Computed values

Within PET-OMAD-S (machine-learned potential), Sn2GeSi7 (space group Imm2) is found to have an elastic Debye temperature of 364.0 K.

Within PBEsol, CdZnSeTe (space group R3m, #160) is found to have a bulk modulus of 51 GPa.

KRb3Li2Bi2 (space group Pm, #6) was studied in HISS, where its bulk modulus equals 13 GPa.

Within rev-vdW-DF2, N (space group C2/c, #15) is found to have a shortest distance from N to its first shell of neighbours of 1.109 Å and a longest distance from N to its first shell of neighbours of 1.109 Å.

Hf2TaReS4Se4 (space group C2/m, #12) was studied in LDA (remark: doubtful: it includes the strain energy of another functional's geometry), where its formation energy equals -1.0 eV/atom.

LaY2In (space group Pmm2, #25) was studied in r²SCAN, where its density of states within about 0.2 eV of the Fermi level equals 1.275 states/eV per atom, its mean Fermi velocity equals 2.412 10⁵ m/s, its shear modulus (Hill average) equals 21.77 GPa, its Young's modulus (Hill average) equals 55.88 GPa, its Drude plasma energy (mean over directions) equals 3.150 eV and its resistivity times mean free path, ρλ (mean over directions) equals 15.22 10⁻¹⁶ Ω m².

K4ZnBiSb (space group R3m) was studied in r²SCAN+D3(BJ) (remark: doubtful), where its mean electronic relative permittivity equals 5.008 and its long-wavelength refractive index (mean over directions) equals 2.238.

TiNbRu2 (space group P4/mmm) (+3.6% shear strain between [100] and [001]) was studied in PBEsol, where its density of states within about 0.2 eV of the Fermi level equals 1.020 states/eV per atom, its mean Fermi velocity equals 3.227 10⁵ m/s, its energy relative to the unstrained cell equals 5.422 meV/atom and its shear stress equals 3.179 GPa.

Sc6Co4NiPd (space group I4/mmm, #139) was studied in HSE12, where its volume equals 17 Å³/atom.

Within HSE06, MgPt2Ga (space group P4/mmm, #123) (remark: without LO-TO splitting) is found to have a highest zone-center phonon frequency of 303 cm-1.

Ag3UO4 (space group I4/mmm, #139) was studied in r²SCAN+SOC (remark: doubtful), where its density of states within about 0.2 eV of the Fermi level equals 0.293 states/eV per atom.

AgAl (space group P2/m, #10) was studied in N12, where its density of states within about 0.2 eV of the Fermi level equals 0.345 states/eV per atom.